First-principles data

* clean (110) surface of tungsten, Si atom (bonded to H, and to 3 W of the surface) of intact adsorbed SiH4, θ = 0.88 nm⁻²: r²SCAN+rVV10 (remark: partly dissociated, with a bond stretched by over 18%; at best metastable, as a reacted form is lower) bond length Si-H 1.48 Å, shortest bond length Si-W (to the surface) 2.51 Å, longest bond length Si-W (to the surface) 2.59 Å, height above the adsorbate-free surface's top heavy atom 1.9 Å
* hydroxylated alpha-phase Al₂O₃ (0001) with 15.3 × 10¹⁴ bridging OH groups per cm², Si atom (in C2H7NSi; bonded to H and N, and to 2 O of the surface) of the adsorbed product of the step O-H* + O-SiH(NMe2)2* → (O)2SiH(NMe2)* + HNMe2 (earlier: SiH(NMe2)3 binds at O-H and loses NMe2 as HNMe2), θ = 0.73 nm⁻²: r²SCAN+rVV10 (remark: the product may have lower forms) bond length Si-H 1.49 Å, bond length Si-N 1.79 Å, shortest bond length Si-O (to the surface) 1.63 Å, longest bond length Si-O (to the surface) 1.64 Å, height above the adsorbate-free surface's top heavy atom 0.9 Å
* pristine TiN (100) facet, Si atom (in C4H13N2Si; bonded to H and 2 N, and to Ti of the surface) of the adsorbed product of the step SiH(NMe2)3 → SiH(NMe2)2* + NMe2*, θ = 0.86 nm⁻²: r²SCAN+rVV10 (remark: the program warned about the relaxation's electronic state; the product may have lower forms) bond length Si-H 1.51 Å, shortest bond length Si-N 1.74 Å, longest bond length Si-N 1.90 Å, bond length Si-Ti (to the surface) 2.61 Å, height above the adsorbate-free surface's top heavy atom 2.4 Å
* amorphous Ta₂O₅ with 4.7 OH groups/nm², Si atom (in ClH2Si; bonded to 2 H and Cl, and to O of the surface) of reacted SiH2Cl2 (split into ClH2Si (on O) and Cl (on Ta)), θ = 0.79 nm⁻²: r²SCAN+rVV10 (remark: one small patch, and a learned potential made the glass; the surface is metastable, as it has a lower form; other products may be lower) bond length Si-H 1.48 Å, bond length Si-Cl 2.08 Å, bond length Si-O (to the surface) 1.61 Å, height above the adsorbate-free surface's top heavy atom 0.5 Å
* clean silicon (111) surface with its 2×2 adatom–rest-atom reconstruction, surface Si atom (bonded to H and 3 Si; 1.1 Å below the adsorbate-free surface's top heavy atom) beside reacted H2S (split into SH (on Si) and H (on Si)), θ = 0.65 nm⁻²: r²SCAN+rVV10 (remark: the real surface's full reconstruction is left out; other products may be lower) bond length Si-H 1.49 Å, bond length Si-Si 2.34 Å
* bare 4H-SiC(11-20), surface Si atom (bonded to H and 3 C; level with the adsorbate-free surface's top heavy atom) beside reacted SiH4 (split into SiH3 (on C) and H (on Si)), coverage 0.93 per nm²: r²SCAN+rVV10 (remark: other products may be lower) bond length Si-H 1.48 Å, shortest bond length Si-C 1.82 Å, longest bond length Si-C 1.92 Å